Simulation summary

The (001) facet of SrPtIn2 (space group Cmcm, no. 63) (d_slab = 16.0 Å) was studied in PET-OMat-S (machine-learned potential), where its surface energy γ equals 0.74 J/m2.
Within GGA-PBE, the (10-11) facet of α-bismuth (d_slab = 11.3 Å) is found to have a surface energy γ of 0.27 J/m2. Measurements on Bi (phase not stated) find a mean surface energy of 0.521 J/m² (512 K, in vacuum or argon).
Within GGA-PBE, the (110) surface of NbCoPb (space group F-43m) (10.6 Å film) (remark: doubtful: it includes the strain energy of another functional's geometry) is found to have a surface energy γ of 1.64 J/m2.
Within RPBE, the (11-20) surface of CaPbTe2 (space group R-3m) (9.0 Å film) (remark: doubtful: it includes the strain energy of another functional's geometry) is found to have a surface energy γ of 0.29 J/m2.
The (10-10) surface of NaHg2 (space group P6/mmm) (17.9 Å film) was studied in GGA-PBE, where its surface energy γ equals 0.38 J/m2.
The (110) facet of palladium (space group Fm-3m, no. 225) (d_slab = 8.4 Å) was studied in GGA-PBE, where its surface energy γ equals 1.68 J/m2. When Pd (fcc, Fm-3m) is measured, the mean surface energy is 2.1 J/m².
Within r2SCAN+rVV10, the (11-20) facet of InAlPAs (space group R3m, no. 160) (d_slab = 4.1 Å) (remark: doubtful: it includes the strain energy of another functional's geometry) is found to have a surface energy γ of 0.67 J/m2.
Within SevenNet-0 (machine-learned potential), the (11-20) surface of CoRhAl (space group P3m1) (4.0 Å film) is found to have a surface energy γ of 1.73 J/m2.
The (100) facet of Ti2Cu (space group I4/mmm, no. 139) (d_slab = 7.2 Å) was studied in DFT-LDA (remark: doubtful: it includes the strain energy of another functional's geometry), where its surface energy γ equals 2.48 J/m2.
The (001) surface of Ni2CuSn (space group Cmcm) (6.5 Å film) was studied in MACE-MPA-0 (machine-learned potential), where its surface energy γ equals 1.16 J/m2.
The (110) surface of WGeSi (space group I4mm) (9.3 Å film) was studied in RPBE (remark: doubtful: it includes the strain energy of another functional's geometry), where its surface energy γ equals 1.81 J/m2.
Within PET-MAD-S 1.6 (machine-learned potential), the (11-20) facet of cesium dichloroiodide (space group R-3m, no. 166) (d_slab = 15.0 Å) is found to have a surface energy γ of 0.08 J/m2.
The (11-20) facet of WMoN2 (space group P3m1, no. 156) (d_slab = 4.2 Å) was studied in SevenNet-l3i5 (machine-learned potential), where its surface energy γ equals 1.88 J/m2.
The (110) facet of beta-NiMn (d_slab = 10.1 Å) was studied in MACE-MPA-0 (machine-learned potential), where its surface energy γ equals 1.71 J/m2.
The (11-20) facet of InScZnO4 (space group R3m, no. 160) (d_slab = 5.1 Å) was studied in PET-MAD-S 1.6 (machine-learned potential), where its surface energy γ equals 1.32 J/m2.
The (111) facet of iron (space group Im-3m, no. 229) (d_slab = 12.7 Å) was studied in MACE-MPA-0 (machine-learned potential), where its surface energy γ equals 2.70 J/m2. In the lab, Fe (Im-3m) shows a mean surface energy of 2 J/m² (rounded value).